* CrClBr2 (C2/m), sheet, 1 layer: r²SCAN+rVV10+SOC net spin moment 0.8 Bohr magnetons per atom
* MnAu₄Ag (P4/mmm), (101) slab, 12.5 Å thick: WC (remark: not the ground state) net spin moment 0.7 Bohr magnetons per atom